{"formula": "Cu2 Pd4 Zn3", "sg": "P-3m1", "xc": "DFT-r2SCAN", "colour CIELAB (L*)": 83, "colour CIELAB (a*)": 1, "colour CIELAB (b*)": 6, "colour CIELAB (C*)": 6}
{"formula": "La2Rh3Cu7", "sg": "P2/m", "xc": "DFT-r2SCAN", "electrons per atom (filled shells, La 5d)": 2.2, "band centre from the Fermi level (filled shells, La 5d) [eV]": -2.92, "electrons per atom (filled shells, La 4f)": 0.2, "band centre from the Fermi level (filled shells, La 4f) [eV]": -2.02, "electrons per atom (filled shells, Rh 4d)": 8.5, "band centre from the Fermi level (filled shells, Rh 4d) [eV]": -2.15}
{"formula": "Co1 F6 Sb1 Tl1", "sg": "P3", "xc": "DFT-HSE06", "computed band gap [eV]": 4.81}
{"formula": "F3 In1", "sg": "Pnma", "xc": "DFT-r2SCAN", "distance to the next valence band [eV]": 0.00}